Calculations on the reaction O-H* + Mo(NtBu)2(NMe2)2 → O-Mo(NtBu)2(NMe2)* + HNMe2 (Mo(NtBu)2(NMe2)2 = bis(tert-butylimido)bis(dimethylamido)molybdenum) on amorphous SiO2 film surface with an areal OH density of 4.1/nm² (cell footprint 1.45 nm², gas pressure set to 10 Pa) with transition-state theory on ωB97M-V//r2SCAN+rVV10 (remark: r2SCAN+rVV10 missed its lab check on sticking probabilities; an upper limit; no saddle was found; one patch of a glass that a learned potential made; the slab has a lower form) yield a log10(r_net / s⁻¹) per site at 150 °C, competing reactions neglected of 4.2, a log10(r_net / s⁻¹) per site at 250 °C, competing reactions neglected of 4.1, a log10(r_net / s⁻¹) per site at 350 °C, competing reactions neglected of 4.1 and a log10(r_net / s⁻¹) per site at 450 °C, competing reactions neglected of 4.0.